Computed values

F-terminated m-ZrO₂(-111) (18.0 F nm⁻²), reaction Zr* + 4 F* + 3 SiH4(g) → Zr vacancy + ZrH3F(g) + 3 SiH3F(g) at a top Zr atom (originally bonded to 6 F; already out on the surface, 6.4 Å from its lattice site), in a rebuilt form of the surface, 1.33 nm² cell | ωB97M-V//r2SCAN+rVV10 (remark: r2SCAN+rVV10 missed its lab check on which materials etch; the surface has many rebuilt forms, and lower ones may exist; the surface is metastable, as it has a lower form) | overall reaction energy per atom removed: 5.94 eV